Computed values

Formula & Space group & Case & Method & Remark & Result \\
\hline
BiCo2O6 & P-31m & neutral Bi-on-Co antisite defect, 27-atom host supercell & HSE06 & - & net spin magnetic moment per cell 1.006 μB; largest local magnetic moment (spin contribution) 0.301 μB \\
Rh3Ir3Sc2B4 & P2/m & Fe incorporated on the Ir sublattice (site 1 of 2), 1 in every 6 substituted & r2SCAN & - & D(E) averaged from about 0.4 eV below to about 0.4 eV above EF 0.361 states/eV per atom \\
Ir2CoFe13 & P4/mmm & - & r2SCAN & - & K0 203 GPa \\
ZnCs2Si & Cmcm & neutral missing Cs atom, 32-atom host supercell & M11 & doubtful & calculated largest energy gap near the Fermi level 3.775 eV; calculated energy gap between occupied and unoccupied states 3.775 eV; net spin magnetic moment per cell 1 μB \\
MgLa2RhO6 & P21/c & (010) surface, 5.6 Å film & PBEsol & - & work function 4.88 eV \\
Ni3Pt2Ir2 & C2/m & - & LDA & - & calculated band gap 0.00 eV \\
GdNbO4 & I41/a & (101) surface, 14.2 Å film & HISS & - & conduction band minimum below the vacuum level 1.05 eV \\
GaSrN & P4/nmm & (100)-oriented surface, 3.8 Å thick & WC & - & conduction band minimum below the vacuum level 1.63 eV \\
quadruple perovskite Mn4Cu3CaO12 & - & - & r²SCAN+rVV10 & doubtful: the cells may be in different spin or electronic states, so their differences needn't come from the stated change & largest local magnetic moment (spin contribution) 2.689 μB \\
GaIn3Rh4Zr4 & Imm2 & - & r2SCAN & - & average distance d_avg from In to the 3 nearest atoms 2.661 angstrom \\
V2Ti & I4/mmm & (110)-oriented surface, 10.7 Å thick & MEAM (force field) & - & γ_surf 2.77 J m-2 \\
Ge2SSe & - & neutral missing Se atom in a sheet, 32-atom cell, chemical potentials of the pure elements & PET-OMAD-S (machine-learned potential) & - & ΔEf 2.03 eV \\
PdMgSr & Pnma & (100)-oriented surface, 15.0 Å thick & LDA & doubtful: it includes the strain energy of another functional's geometry & γ_surf 0.95 J m-2 \\
Pt3PdSr2Sb4 & P-4m2 & - & r2SCAN & - & D(E) averaged from about 0.4 eV below to about 0.4 eV above EF 0.456 states/eV per atom \\
Nb2Li2Se3S & P3m1 & (11-20)-oriented surface, 8.6 Å thick & HISS & - & conduction band minimum below the vacuum level 4.37 eV \\
Ni4CoFe5 & P4/mmm & (110)-oriented surface, 3.5 Å thick & r²SCAN+rVV10 & - & work function 4.59 eV \\
GaAu2LaSi & P4/nmm & (100)-oriented surface, 4.3 Å thick & HISS & doubtful & work function 3.98 eV \\
Bi2Sr2O2Te3 & C2/m & - & evGW@r²SCAN & - & calculated largest energy gap near the Fermi level 1.717 eV; calculated energy gap between occupied and unoccupied states 1.717 eV \\
TaMo7 & R-3m & - & PBEsol & - & min. optical phonon freq. at Γ (imag. as negative) 144.1 cm-1 \\
B20 nickel monosilicide & P2_13 & Bi incorporated on the Ni sublattice, 1 in every 16 substituted & BEEF-vdW & doubtful: it includes the strain energy of another functional's geometry & ΔE_sub 5.43 eV \\
cobalt sulfarsenide (CoAsS) & Pmn2_1 & O incorporated on the S sublattice, 1 in every 8 substituted & HSE06 & - & D(E) averaged from about 0.4 eV below to about 0.4 eV above EF 0.006 states/eV per atom \\
Ba3Hf2VO9 & P-3m1 & neutral V-on-Hf antisite, 30-atom cell & PBEsol & - & spin polarisation in the vicinity of the Fermi level 80.08 %; net spin magnetic moment per cell 3 μB; largest local magnetic moment (spin contribution) 0.913 μB \\
Y3Au4Ga2 & C2/m & - & PET-MAD-S 1.6 (machine-learned potential) & - & cell volume per atom 20.9 Å³/atom \\
Cd2Zn2SSe2Te & Amm2 & - & PET-OMAD-S (machine-learned potential) & - & ΔEf -0.55 eV per atom \\